First-principles data

rVV10 predicts that Ga<sub>4</sub>TeSe<sub>3</sub> (P3m1, no. 156) (+2.25% uniaxial strain along [11-20], other dimensions held) (remark: without LO-TO splitting) has a highest-frequency Γ mode without LO–TO splitting of 275 1/cm.

DFT (PBEsol) gives InNaO (P4/mmm, no. 123) (+2% biaxial strain in the (001) plane) a N(E) within ~0.2 eV of E<sub>F</sub> of 0.220 states/eV per atom, an average electron speed at the Fermi level of 5.624 10⁵ m/s, a ΔE vs. the undeformed cell of 3.186 meV atom⁻¹ and a direction-averaged in-plane stress σ<sub>ip</sub> (positive for tension) of 1.622 GPa.